Simulation summary

## an As vacancy near the interface of Al2O3 on In-terminated InAs(001), 5.1 Å into the InAs from interface 1, the upper cation-terminated (001) face of InAs against Al2O3, at a site bonded to 4 In
DFT-r2SCAN results
remark: one site in one model; one charge is only metastable; the defect moves or rebonds away from this site; the same calculation in HSE06 missed its lab check
thermodynamic charge transition level ε(-1/-3) referenced to the InAs valence band maximum: 0.85 eV
thermodynamic charge transition level ε(-2/-3) referenced to the InAs valence band maximum: 0.84 eV